Simulation summary

We ran ωB97X-D3(BJ) on gaseous MoCp2H2⁺ (doublet, cation of: bis(cyclopentadienyl)dihydridomolybdenum) and found that its Hirshfeld charge on the Mo atom is 0.53 e, its Hirshfeld charge on each cyclopentadienyl ligand is 0.28 e, its Hirshfeld charge on each lone H on the central Mo is -0.04 e, its Hirshfeld spin population on the Mo atom is 0.85, its Hirshfeld spin population on each cyclopentadienyl ligand is 0.07 and its Hirshfeld spin population on each lone H on the central Mo is 0.01.